Calculated properties

formula & space group & method & result \\
\hline
NaLiN$_{6}$ & Pnma & HSE06, on the structure from r2SCAN+rVV10, of the electrons alone, at long wavelengths & HSE06-calculated refractive-index anisotropy Δn 0.430; refractive index n (HSE06) 1.546 \\
CrYO$_{4}$F & C2/m & r²SCAN & shear modulus 28 GPa; tensile modulus 75 GPa \\